Simulation summary

Formula & Symmetry & Case & Theory & Remark & Result \\
\hline
Sb5ScSe3Te6 & P1, no. 1 & neutral Te vacancy (V_Te) (site 1 of 6), 30-atom simulation cell, with respect to the elemental phases & r²SCAN+rVV10 & doubtful: it includes the strain energy of another functional's geometry & E_f 1.69 eV \\
CaScSb & P4/nmm & - & HSE06 hybrid DFT & - & electronic density of states near the Fermi level (within about 0.4 eV) 0.475 states/eV per atom \\
(100)-oriented MnNi3 surface & I4/mmm, no. 139 & 5.3-Å-thick slab & r2SCAN meta-GGA & - & specific surface energy 2.41 J/m^2 \\
Al8As4P3Sb & Pm, no. 6 & neutral Sb vacancy (V_Sb), 64-atom host supercell & DSH & doubtful & calculated max. energy gap near EF 0.829 eV \\
(110)-oriented AlCNb surface & P4/nmm, no. 129 & 6.6-Å-thick slab & r²SCAN+rVV10 & - & specific surface energy 1.33 J/m^2 \\
(110)-oriented AlH6LiRb2 surface & Fm-3m, no. 225 & 8.4-Å-thick slab & r2SCAN meta-GGA & - & specific surface energy 0.41 J/m^2 \\
MgPSe3 & - & Bi-for-Se substitution (Bi_Se) in a sheet, substitution level 1/24 & HSE06 hybrid DFT & doubtful & electron affinity (EA) 4.59 eV \\
(001)-oriented InMg5Pt6 surface & Immm, no. 71 & 18.8-Å-thick slab & DFT (PBEsol) & - & electronic density of states near the Fermi level (within about 0.2 eV) 0.315 states/eV per atom \\
CuIn4Pt2 & R-3m, no. 166 & - & HSE06 hybrid DFT & - & calculated band gap 0.00 eV \\
FeNiZr4 & I422, no. 97 & Cu-for-Fe substitution (Cu_Fe), substitution level 1/4 & PET-OMat-S (machine-learned potential) & - & energy of substitution 0.12 eV \\
MgHf4S8 & C2/m & neutral Hf vacancy (site 2 of 2), 26-atom cell, from the pure elements & r2SCAN meta-GGA & - & E_f 3.07 eV \\
NdO8Sc3 & Cm, no. 8 & - & SevenNet-0 (machine-learned potential) & - & E_f -2.80 eV/atom \\
BaAg2GaGe & P4/nmm & neutral Ga vacancy, 30-atom cell & DFT (PBEsol) & - & electronic density of states near the Fermi level (within about 0.4 eV) 0.563 states/eV per atom \\
Ru3Si2V & P4/mmm, no. 123 & - & DFT-LDA & - & electronic density of states near the Fermi level (within about 0.4 eV) 0.544 states/eV per atom; spin polarization ratio near the Fermi energy 4.21 %; maximum local spin moment 0.281 μ_B \\
Ba6O5F & C2/m & (010) surface, 17.4 Å film & DFT (PBEsol) & - & specific surface energy 0.93 J/m^2 \\
CuO7Si2Sr2 & P-421m, no. 113 & Li-for-Cu substitution (Li_Cu), substitution level 1/4 & HSE06 hybrid DFT & doubtful: it includes the strain energy of another functional's geometry & energy of substitution -0.24 eV \\